Task: estimate the MACE-MPA-0 (machine-learned potential) result for intermetallic Pt<sub>7</sub>Ni (P2/m) (+2% (001) biaxial strain).
Answer: E<sub>strain</sub> 11.26 meV/atom and half-trace of the in-plane stress tensor (compression negative) 5.570 GPa